Crystal, Symmetry, Functional, Remark, net spin moment [μB per atom]
ternary skutterudite Ge₃Rh₂Se₃, R-3, r²SCAN+rVV10, -, 0.0
AlPt₆U, Cmmm, r2SCAN, -, 0.2
Bi₃O₁₆SnTa₃W, P-1, r2SCAN, -, 0.0
NaO₄Ti₅, P6₃/mmc, r²SCAN+rVV10, the magnetic order is undecided, 0.1
LiMg2AgAs2, I-42d, r²SCAN+rVV10, -, 0.0
CdMgSSe, P3m1, r²SCAN+rVV10, -, 0.0
Cs3Sr2Ta3O10, P21/m, r²SCAN+rVV10, -, 0.0
CsTh2Ni6Si6, I4/mmm, r2SCAN, -, 0.0